Simulation summary

Crystal & Symmetry & System & Functional & Result & observed \\
\hline
TiNAt & Pmmn & keeping the HfNAt lattice & HSE06+D3(BJ) & calculated direct gap E$_g$,dir 0.251 eV & - \\
β-Ge3N4 & P63/m & +3% biaxial strain in the (11-20) plane & DD-r2SCANH & calculated direct gap E$_g$,dir 3.898 eV & - \\
Mg$_4$TiSnO$_8$ & P-1 & -0.5% (001) biaxial strain & DFT-HSE06 & calculated direct gap E$_g$,dir 4.336 eV & - \\
GaAl3P2Sb2 & Cm & +1% biaxial strain in the (001) plane & DD-r2SCANH & calculated direct gap E$_g$,dir 1.196 eV & - \\
C$_{20}$H$_{13}$Br$_2$N & P-1 & - & rVV10 & calculated direct gap E$_g$,dir 2.758 eV & - \\
Sb$_2$AsS$_2$ & C2/m & +4.5% (100) biaxial strain & HSE06+D3 & calculated direct gap E$_g$,dir 0.864 eV; strain-induced change in total energy 22.07 meV per atom; mean biaxial stress (tension positive) 3.111 GPa & - \\
SiGe & P-4m2 & +0.5% (100) biaxial strain & DFT-r2SCAN & calculated direct gap E$_g$,dir 0.674 eV & - \\
InBiS & C2/m & - & HSE06+D3(BJ) & calculated direct gap E$_g$,dir 1.007 eV & - \\
C5H5BO4 & P21/c & -2.4% biaxial strain in the (001) plane & HSE06+D3(BJ) & calculated direct gap E$_g$,dir 3.683 eV; m$_h$* (harmonic average over directions) 2.358 m0 & - \\
C$_{18}$H$_{10}$F$_3$NO$_6$S$_4$ & P-1 & at 2 GPa & rVV10 & calculated direct gap E$_g$,dir 0.890 eV & - \\
Te & P2$_1$ & - & HSE12s & calculated direct gap E$_g$,dir 0.669 eV & Te (P3121): band gap 0.33 eV (298 K) \\
Cs2Rb2KCuAs2 & R-3m & on the lattice of Cs2Rb2KCuSb2 & DFT-HSE06 & calculated direct gap E$_g$,dir 0.756 eV; m$_h$* (harmonic average over directions) 1.833 m0 & - \\
C$_{14}$H$_{14}$PtO$_{16}$ & P-1 & - & OFR2 & calculated direct gap E$_g$,dir 1.739 eV & - \\
Ba$_4$Zn$_2$PNAs$_2$ & Pm & -1% (001) biaxial strain & GW (G₀W₀@HSE06) & calculated direct gap E$_g$,dir 1.293 eV & - \\
SrAu$_2$SnSe$_4$ & I222 & - & DFT-PBEsol & calculated direct gap E$_g$,dir 0.465 eV & - \\
Li$_2$BaSiO$_4$ & I-42m & -2% (100) biaxial strain & B3PW91 & calculated direct gap E$_g$,dir 6.886 eV; median energy of optical transitions 13.19 eV & - \\
Ba$_2$SiO$_2$S$_2$ & P2$_1$/m & - & DFT-HSE06 & calculated direct gap E$_g$,dir 4.357 eV & - \\
C4H6O2Se2 & P-1 & - & HSE06+D3 & calculated direct gap E$_g$,dir 2.980 eV; m$_h$* (harmonic average over directions) 3.710 m0 & - \\
In4Se3 & Pnnm & +1.8% shear strain between [010] and [001] & DFT-r2SCAN & calculated direct gap E$_g$,dir 0.487 eV & unstrained In4Se3 (orthorhombic, Pnnm): band gap 0.64 eV (direct) \\
CdAl$_4$Sb$_4$Se & R3m & ε_[11-20] = -2.4%, uniaxial & DFT-HSE06 & calculated direct gap E$_g$,dir 1.426 eV; strain-induced change in total energy 4.395 meV per atom; uniaxial stress σ (positive in tension) -1.988 GPa & - \\
Rb$_2$ZnSnTe$_4$ & I-42m & - & sX-LDA & calculated direct gap E$_g$,dir 1.531 eV; m$_h$* (harmonic average over directions) 0.689 m0 & - \\
InAl4BAs6 & Cm & - & rMS-RPBEl & calculated direct gap E$_g$,dir 0.466 eV & - \\
FeGa$_2$ & Fddd & - & PBE0 & calculated direct gap E$_g$,dir 1.793 eV & - \\
Hf3SSe5 & P31m & - & HSEsol & calculated direct gap E$_g$,dir 2.018 eV & - \\